Simulation summary

Calculations on a Cl atom (bonded to Hf; one of 4 alike) of intact adsorbed HfCl4 on β-Si3N4 (0001) covered by 6.0 F and 6.0 NH per square nanometre (coverage 0.67 per nm²) with PBEsol ΔSCF on r²SCAN+rVV10 geometries (remark: its lab check passed, but had no case like this) yield a Cl 2p3/2 core-level binding energy (CLBE, from the surface's pre-adsorption vacuum level, aligned to one measured peak) of 204.69 eV.
Calculations on a Cl atom (in AlClHO; bonded to Al) of the adsorbed product of the step O-AlMeCl* + H2O → O-AlCl(OH)* + CH4 (earlier: AlMe2Cl monomer binds at O-H and loses Me as CH4) on monoclinic HfO2(-111) hydroxylated to 2.3 bridged and 2.3 terminal OH groups/nm² (coverage 0.76 per nm²) with r²SCAN ΔSCF on r²SCAN+rVV10 geometries (remark: its lab check passed, but had no case like this; the product may have lower forms) yield a Cl 2p3/2 core-level binding energy (CLBE, from the surface's pre-adsorption vacuum level, aligned to one measured peak) of 204.46 eV.
With r²SCAN ΔSCF on r²SCAN+rVV10 geometries, we obtain for a Cl atom (bonded to Ge of the surface; accepting an H bond from O) of reacted HCl (split into Cl (on Ge) and H2O (with OH from the slab, with no bond to the surface)) on Ge(100)-(2×1):H,OH with one of each on every dimer and all OH along the same edge of the row (coverage 0.78 per nm²) (remark: other products may be lower) a Cl 2p3/2 core-level binding energy (CLBE, from the surface's pre-adsorption vacuum level, aligned to one measured peak) of 203.55 eV.
With PBEsol ΔSCF on r²SCAN+rVV10 geometries, we obtain for a Cl atom (bonded to Ga, and to Rh of the surface; one of 2 alike) of intact adsorbed GaCl3 on bare Rh(111) (coverage 1.01 per nm²) (remark: its lab check passed, but had no case like this; at best metastable, as a reacted form is lower) a Cl 2p3/2 BE (vs. EF, one-point calibration to experiment) of 198.12 eV.
With HSE06 ΔSCF on r²SCAN+rVV10 geometries, we obtain for a Cl atom (in AlCl2; bonded to Al; accepting an H bond from O; one of 2 alike) of the adsorbed product of the step O-H* + AlCl3 → O-AlCl2* + HCl on TiO2(001) (anatase, hydroxylated, terminal OH at 4.7 nm⁻²) (coverage 0.78 per nm²) (remark: its lab check passed, but had no case like this; the real surface's full reconstruction is left out; the product may have lower forms) a Cl 2p3/2 core-level binding energy (CLBE, from the surface's pre-adsorption vacuum level, aligned to one measured peak) of 204.43 eV.
With HSE06 ΔSCF on r²SCAN+rVV10 geometries, we obtain for a Cl atom (in Cl3Si; bonded to Si; Cl-Si 2.07 Å; one of 2 alike) of the adsorbed product of the step Si2Cl6 → SiCl3* + SiCl3* (SiCl3 = trichlorosilyl) on clean AlN(10-10) (coverage 1.08 per nm²) (remark: its lab check passed, but had no case like this; the product may have lower forms) a Cl 2p3/2 core-level binding energy (CLBE, from the surface's pre-adsorption vacuum level, aligned to one measured peak) of 204.23 eV.
Calculations on a Cl atom (bonded to Hf, and to Si of the surface; one of 2 alike) of intact adsorbed HfCl4 on clean 4H-SiC (11-20) (coverage 0.93 per nm²) with PBEsol ΔSCF on r²SCAN+rVV10 geometries (remark: its lab check passed, but had no case like this) yield a Cl 2p3/2 core-level binding energy (CLBE, from the surface's pre-adsorption vacuum level, aligned to one measured peak) of 205.25 eV.